{"compound": "Zn4SeS3", "space_group": "P-43m", "system": "B on Se's site, an ordered alloy", "method": "DFT (r2SCAN)", "remark": "this charge state isn't settled", "distance from the B atom to its nearest neighbour, S (charge +1) [Å]": 1.87, "displacement of the B atom from the lattice site (charge +1) [Å]": 1.27}